Calculated properties

We ran r²SCAN on AuTaS3 (space group Cmcm) and found that its average DOS within approximately ±0.4 eV of the Fermi level is 0.045 states/eV per atom.
We ran optB88-vdW on Mo3NbS4Se4 (space group P-6m2) and found that its average DOS within approximately ±0.4 eV of the Fermi level is 0.229 states/eV per atom.
When a neutral Sr vacancy (VSr) (8-fold site) in Cr2O8Sr3 (space group C2) (calculated in a cell of 26 atoms) is calculated with GGA-PBEsol, the average DOS within approximately ±0.4 eV of the Fermi level is 0.365 states/eV per atom, the spin polarization near the Fermi level is 59.32 %, the net μ_spin per cell is 1.999 μ_B and the maximum site-projected spin moment is 0.698 μ_B.
We ran HSE12 on Ru6CoCuAl8 (space group P4/mmm) (remark: doubtful) and found that its average DOS within approximately ±0.4 eV of the Fermi level is 0.276 states/eV per atom.